When Al-site In in Ti3Nb3Al2C4 (P-3m1) (25% In doping) is calculated with DFT-PBEsol, the mean density of states in a window of roughly ±0.4 eV centred on EF is 0.315 states/eV per atom.

We ran vdW-DF on S-site Br in Zr2Pt3S2Se8 (P-3m1) (1 in every 6 substituted) and found that its mean density of states in a window of roughly ±0.4 eV centred on EF is 0.191 states/eV per atom.

When Nb substituting for Hf in HfOs (R-3m) (under +2% of biaxial strain in the (111) plane, 1 in 16) is calculated with DFT-PBE, the mean density of states in a window of roughly ±0.4 eV centred on EF is 0.227 states/eV per atom.

We ran DFT-PBEsol on La-site Ca in LaAgPb5 (P4/mmm) (1 in every 4 substituted) and found that its mean density of states in a window of roughly ±0.4 eV centred on EF is 0.449 states/eV per atom.

We ran DFT-PBE on a neutral P vacancy in Hf2Nb2C2PN (I4/mmm) (32-atom cell) and found that its mean density of states in a window of roughly ±0.4 eV centred on EF is 0.392 states/eV per atom.

When TiWN2 (Cm) is calculated with vdW-DF-C09 (remark: doubtful), the mean density of states in a window of roughly ±0.4 eV centred on EF is 0.241 states/eV per atom.

We ran DFT-PBEsol on TiTaGeSi3 (C2) and found that its mean density of states in a window of roughly ±0.4 eV centred on EF is 0.284 states/eV per atom.

When C-site B (site 3 of 3) in Hf4TiC5 (R-3m) (20% B doping) is calculated with DFT-PBEsol, the mean density of states in a window of roughly ±0.4 eV centred on EF is 0.184 states/eV per atom.

When a neutral La vacancy defect in LaAu2 (Imma) (24-site supercell) is calculated with SCAN, the mean density of states in a window of roughly ±0.4 eV centred on EF is 0.624 states/eV per atom.

When GaAlSb2 (C2/m) is calculated with DFT-PBE (remark: doubtful), the mean density of states in a window of roughly ±0.4 eV centred on EF is 0.395 states/eV per atom.

We ran DFT-PBEsol on a (11-20) slab of ThHg2 (P63/mmc) (7.2 Å thick film) and found that its mean density of states in a window of roughly ±0.4 eV centred on EF is 1.030 states/eV per atom.

We ran rev-vdW-DF2 on Se-site Br in ZnGeCSe (R3m) (1 in every 7 substituted) (remark: doubtful) and found that its mean density of states in a window of roughly ±0.4 eV centred on EF is 0.122 states/eV per atom.

We ran WC on O-site Cl (site 3 of 4) in YBa2Cu3O7 (Pmmm) (7.14% Cl doping) (remark: doubtful) and found that its mean density of states in a window of roughly ±0.4 eV centred on EF is 0.346 states/eV per atom.

We ran DFT (LDA) on MgMn6Al3As3 (P-6m2) and found that its mean density of states in a window of roughly ±0.4 eV centred on EF is 0.821 states/eV per atom, its spin polarization around the Fermi energy is 17.13 % and its maximum local spin moment is 1.805 Bohr magnetons.

When a neutral Hf vacancy in HfTiTe4 (P-3m1) (24-atom cell) is calculated with PBE+D3(BJ), the mean density of states in a window of roughly ±0.4 eV centred on EF is 0.578 states/eV per atom.

When Cu substituting for Ni in Co3Ni2Si10 (P-1) (1 in 4) is calculated with DFT-PBE, the mean density of states in a window of roughly ±0.4 eV centred on EF is 0.208 states/eV per atom.

When Re3MoO12 (P4/mmm) is calculated with DFT (r2SCAN), the mean density of states in a window of roughly ±0.4 eV centred on EF is 0.185 states/eV per atom.

We ran DFT-PBE on CuZnSe2 (R3m) and found that its mean density of states in a window of roughly ±0.4 eV centred on EF is 0.483 states/eV per atom.

We ran r2SCAN+rVV10 on a neutral Se-on-W antisite in WVS2Se2 (P3m1) (24-atom cell) and found that its mean density of states in a window of roughly ±0.4 eV centred on EF is 0.341 states/eV per atom, its spin polarization around the Fermi energy is -21.68 %, its total spin moment per cell is 3.566 Bohr magnetons and its maximum local spin moment is 0.860 Bohr magnetons.

When Fe2SeO6 (P42/mnm) is calculated with DFT-PBEsol (remark: not the ground state), the mean density of states in a window of roughly ±0.4 eV centred on EF is 0.501 states/eV per atom, the spin polarization around the Fermi energy is -49.45 % and the maximum local spin moment is 1.213 Bohr magnetons.

We ran DFT-PBE on S-site Te in pyrite-type CuS2 (6.25% Te doping) and found that its mean density of states in a window of roughly ±0.4 eV centred on EF is 0.509 states/eV per atom.

We ran r2SCAN+rVV10 on NbSn3S8 (P-3m1) (remark: doubtful) and found that its mean density of states in a window of roughly ±0.4 eV centred on EF is 0.264 states/eV per atom.

When a neutral Mo vacancy defect (site 1 of 2) in RuMo3Si8 (Cmmm) (24-site supercell) is calculated with PW91, the mean density of states in a window of roughly ±0.4 eV centred on EF is 0.371 states/eV per atom.

We ran DFT-PBE on Hf-site Nb in Hf2Au (I4/mmm) (5.56% Nb doping) and found that its mean density of states in a window of roughly ±0.4 eV centred on EF is 0.545 states/eV per atom.